According to SevenNet-0 (machine-learned potential), RuNiCuAl (P4mm) (remark: doubtful: it relaxed to a cell whose proportions differ from the given one's by over 8%) has a formation energy from the elements of -0.28 eV atom⁻¹.

At the DFT-r2SCAN level, monoclinic Nb-W-Mo compound Nb₂W₂Mo (Cm) shows a DOS near EF (about ±0.2 eV) of 0.488 states/eV per atom.

At the PET-OMat-S+D3(BJ) (machine-learned potential) level, tetragonal Sc₂AlN₃ (scandium aluminum nitride) (I4/mmm) (+2.4% biaxial strain in the (110) plane, other dimensions held) shows an E(ε) − E(0) of 18.11 meV per atom and an average in-plane stress (σxx + σyy)/2 (tensile > 0) of 10.74 GPa.

At the DFT-PBE level, InSn5 (F222) (-1% biaxial strain in the (001) plane) shows a DOS near EF (about ±0.2 eV) of 0.508 states/eV per atom, an E(ε) − E(0) of 1.476 meV per atom and an average in-plane stress (σxx + σyy)/2 (tensile > 0) of -0.824 GPa.